NbAl3 [I4/mmm, tetragonal], random distribution of Nb on the Al sublattice, tetragonal D022, Al-site defect fraction 4%, equivalent to 3.1 in every 100 lattice sites, static atoms, orientationally averaged | PBEsol + Kubo-Greenwood (remark: not checked against measurements; over 15% unsure, as the sampled cells differ; the true value may be far higher, owing to localization; the host has few or slow carriers, so it may be off severalfold) | residual resistivity ρ0 396 micro-ohm cm | residual electrical resistivity normalized by defect concentration 130 μΩ cm per % of sites